First-principles data

monoclinic ZrO2 in P21/c, N on O's site next to N on O's site, charge +2, spin 1, on the O site with 3 Zr at a mean 2.09 Å and the O site with 3 Zr at a mean 2.09 Å, about C1 symmetry, nucleus: N with 1 N at 1.26 Å and 2 Zr at 2.23 to 2.28 Å, part of the defect and with the most spin | HSE06 (remark: the ground state is unsure; the sign means little, as η is near 1) | quadrupole coupling eQVzz/h of ¹⁴N: 0.58 MHz | field-gradient asymmetry η: 0.95